| Crystal | Symmetry | Functional | Result |
|---|---|---|---|
| intermetallic La6TcCo | P-31m, no. 162 | DFT-r2SCAN | spread of the superconducting gap over the Fermi surface in r2SCAN 26 %; coherence length without defects 70.4 nm; London penetration depth without defects in r2SCAN 97 nm; product of λ and the phonons' mean square energy in r2SCAN 70 meV²; logarithmic mean energy of the phonons that couple in r2SCAN 7.8 meV |
| NiAs-type PdSb | - | DFT-r2SCAN | spread of the superconducting gap over the Fermi surface in r2SCAN 81 %; coherence length without defects in r2SCAN 874 nm; London penetration depth without defects in r2SCAN 36 nm; product of λ and the phonons' mean square energy in r2SCAN 69 meV²; logarithmic mean energy of the phonons that couple in r2SCAN 9.1 meV; thermodynamic critical field at 0 K 8 mT |
| rock-salt ScS | - | DFT-r2SCAN | spread of the superconducting gap over the Fermi surface in r2SCAN 54 %; coherence length without defects in r2SCAN 62 nm; London penetration depth without defects in r2SCAN 40 nm; product of λ and the phonons' mean square energy in r2SCAN 327 meV²; logarithmic mean energy of the phonons that couple in r2SCAN 16.0 meV; depairing current density without defects 99.19 MA/cm² |
| intermetallic BaAgIn4 | Cmcm, no. 63 | DFT-r2SCAN | spread of the superconducting gap over the Fermi surface in r2SCAN 36 %; coherence length without defects in r2SCAN 656 nm; London penetration depth without defects in r2SCAN 57 nm; product of λ and the phonons' mean square energy in r2SCAN 39 meV²; logarithmic mean energy of the phonons that couple in r2SCAN 6.1 meV; depairing current density without defects 4.6 MA/cm² |